First-principles data

β-lead fluoride by rSCAN (remark: doubtful: it includes the strain energy of another functional's geometry) => ΔH$_f$ -2.55 eV atom⁻¹; vs measured: formation enthalpy -675.99 kJ/mol, or -2.3354 eV/atom (beta, 298.15 K)
Sc$_3$AlN$_4$ (C2/m, #12), (010) surface plane, film thickness 6.2 Å by r2SCAN => electron affinity 2.17 eV
CoNi$_2$S$_4$ (I4$_1$/amd, #141), neutral native cobalt interstitial, supercell of 28 atoms by PBEsol => DOS near E$_F$ (about ±0.4 eV) 0.520 states/eV per atom
SrTaNb$_2$C$_6$ (Cm, #8) by rSCAN (remark: doubtful: it includes the strain energy of another functional's geometry) => ΔH$_f$ 0.03 eV atom⁻¹